First-principles data

[MACE-MPA-0 (machine-learned potential)] Mg4CdHgTe6 (P1, #1): polycrystalline shear modulus in the Voigt-Reuss-Hill approximation = 12.52 GPa, E_VRH = 33.37 GPa, ν_H = 0.333, polycrystalline longitudinal sound velocity = 3.294 km s⁻¹, speed of sound (shear waves, polycrystal) = 1.650 km s⁻¹, elastic Debye temperature θ_D = 167.8 K
[EV93] HoSCl (Pmmn, #59): magnetic moment = 1.33 μ_B/atom
[GGA-PBEsol] Zr4TaN4 (I4/m, #87): volume = 12.7 Å^3/atom
[r2SCAN-L] Ag2CuInS4 (I-42m, #121) (remark: doubtful: it includes the strain energy of another functional's geometry): heat of formation = -0.31 eV/atom
[DFT-LDA] HfSnPt2S8 (C2/m, #12): DOS near E_F (about ±0.4 eV) = 0.209 states/eV per atom
[SCAN+rVV10] Y2AuCd (Fm-3m): theoretical electronic band gap = 0.00 eV
[GGA-PBEsol] Rh3Ir (P63/mmc), on the lattice of Rh3Co: nearest-neighbor distance averaged over all atoms = 2.620 angstrom, average Ir-site bond length (12 nearest neighbors) = 2.635 angstrom
[MACE-MPA-0 (machine-learned potential)] ordered Cs1.5Li1.5As (R-3m, #166): heat of formation = -0.45 eV/atom
[r²SCAN] Cu2ZnGeSTe3 (Cm, #8), (001) plane strained biaxially by +1.2%: DOS near E_F (about ±0.2 eV) = 0.039 states/eV per atom, strain energy E_s = 1.557 meV per atom, mean in-plane normal stress in the tension-positive convention = 0.867 GPa
[DFT-LDA] Heusler TiRu2Al (Fm-3m): DOS near E_F (about ±0.2 eV) = 0.920 states/eV per atom, avg. Fermi velocity v_F = 3.375 10⁵ m/s
[rVV10] C10H8N2Se2 (P21/c, #14): heat of formation = -0.01 eV/atom
[GGA-PBEsol] Zr4WGe3 (I4/mcm): DOS near E_F (about ±0.4 eV) = 0.594 states/eV per atom
[r²SCAN] ordered Sc0.5In0.25Ga0.25N (Ima2, #46): volume = 14.0 Å^3/atom
[r²SCAN] gallium (Ga) (R-3m, #166): DOS near E_F (about ±0.2 eV) = 0.399 states/eV per atom, elastic stiffness constant C11 = 56.83 GPa, elastic stiffness constant C12 = 60.59 GPa, elastic stiffness constant C13 = 55.20 GPa, elastic stiffness constant C33 = 67.46 GPa, elastic stiffness constant C44 = -13.41 GPa
[GGA-PBEsol] Ti2N2Se (P63/mmc, #194), at the lattice parameters of Hf2N2Se: DOS near E_F (about ±0.2 eV) = 0.215 states/eV per atom, polycrystalline shear modulus in the Voigt-Reuss-Hill approximation = 33.39 GPa, E_VRH = 85.38 GPa, elastic stiffness constant C11 = 128.5 GPa, elastic stiffness constant C12 = 54.47 GPa, elastic stiffness constant C13 = 33.19 GPa
[PET-MAD-S 1.6 (machine-learned potential)] HfRh (P4/mmm, #123): heat of formation = -0.88 eV/atom [observed: HfRh (phase not stated): formation enthalpy -191.6 kJ/mol, or -0.9929 eV/atom (calorimeter at 1400 K, high-temperature mixing calorimetry)]
[PET-OMat-S (machine-learned potential)] CoNiAl5 (R3m, #160): elastic stiffness constant C44 = 48.17 GPa, ν_H = 0.308, polycrystalline longitudinal sound velocity = 6.390 km s⁻¹, speed of sound (shear waves, polycrystal) = 3.364 km s⁻¹, elastic Debye temperature θ_D = 463.4 K
[HSE] CrPSiO (Pmc21), spins parallel: theoretical electronic band gap = 0.00 eV
[r²SCAN] Rb2LaYO4 (P2/m), on the lattice of K2LaYO4: strong-absorption edge at α = 10 × 10⁴ cm⁻¹ = 4.945 eV, 589 nm reflectivity = 10.47 %, refractive index at 589 nm = 1.957, imaginary part of the refractive index at 589 nm = 0.000, refractive index at 193 nm = 2.294, imaginary part of the refractive index at 193 nm = 0.582
[GGA-PBEsol] NbMoCo (Cm), Cm order: heat of formation = 0.11 eV/atom
[r2SCAN+SOC] NbSnSe4, isolated sheet, in-plane strain: +2%, biaxial: theoretical electronic band gap = 0.00 eV
[MACE-MPA-0 (machine-learned potential)] TaIrCo2 (Amm2, #38): heat of formation = -0.36 eV/atom
[DFT-LDA] Zr6CrSb2 (P-62m), -1.5% uniaxial strain along [1-100]: DOS near E_F (about ±0.2 eV) = 0.912 states/eV per atom
[DFT-LDA] V3GaC2 (P63/mmc) (remark: doubtful: it includes the strain energy of another functional's geometry): heat of formation = -0.59 eV/atom
[PBEsol+SOC] Co4Cu (I4/m, #87): theoretical electronic band gap = 0.00 eV
[GGA-PBEsol] BaLaMn2S5 (P4/mmm, #123), under 4 GPa pressure: magnetic moment = 0.79 μ_B/atom
[HSE] Hf4Co3Au (Pm): volume = 16.7 Å^3/atom
[PET-MAD-S 1.6 (machine-learned potential)] MgGaF5 (P-1, #2) (remark: without LO-TO splitting): highest-frequency Γ mode without LO–TO splitting = 894 1/cm
[GGA-PBEsol] Cs2CuAsCl6 (Fm-3m): heat of formation = -1.26 eV/atom
[ωB97X] Sn3Br4I2 (P-3m1), +2% biaxial strain in the (0001) plane: theoretical E_g^dir = 6.544 eV
[HSE06+D3] C4H9NO4Se (Pc, #7): theoretical electronic band gap = 5.16 eV
[r²SCAN] Pt2Sn3 (P21/m, #11): DOS near E_F (about ±0.2 eV) = 0.332 states/eV per atom